Simulation summary

We ran r2SCAN meta-GGA on monoclinic Mg2Ge4S3Se3 (Cm, monoclinic) and found that its minimum optical phonon frequency ω_min at the Γ point (imaginary modes negative) is -48.03 1/cm.

When tetragonal CdCu2GeSe4 is calculated with B3PW91, the volume per atom is 24 A^3/atom.

When tetragonal ZnPd2Ti3 (P4mm, tetragonal) is calculated with PBEsol+SOC, the total magnetic moment per atom is 0.1 μB/atom.

We ran CHGNet 0.3.0 (machine-learned potential) on Cu3Au-type Mn3Ge (+2.4% uniaxial strain along [001]) (remark: without LO-TO splitting) and found that its top zone-centre optical mode is 169 1/cm.

We ran DFT (PBEsol) on cubic SnRhHfLi (F-43m, cubic) and found that its formation energy is -0.8 eV per atom.

When monoclinic Al3Ga2Se8 (C2/m, monoclinic) is calculated with DFT-LDA, the density of states N(E) averaged over approximately E_F ± 0.4 eV is 0.255 states/eV per atom.

When orthorhombic SiO2 (C222_1, orthorhombic) (+1.5% uniaxial strain along [001]) is calculated with PET-MAD-S 1.6 (machine-learned potential), the strain-induced change in total energy is 0.662 meV/atom and the σ (uniaxial, tension positive) is 0.841 GPa.

When tetragonal AlZn2MgCa (I-4m2, tetragonal) is calculated with DFT (PBEsol), the minimum optical phonon frequency ω_min at the Γ point (imaginary modes negative) is 104.0 1/cm, the phonon contribution to the basal-plane electrical resistivity at 300 K is 10.81 μΩ-cm, the c-axis resistivity due to electron-phonon scattering at 300 K is 9.414 μΩ-cm, the EPC constant λ is 0.364 and the mean free path l_e of conduction electrons at 300 K is 10.35 nm.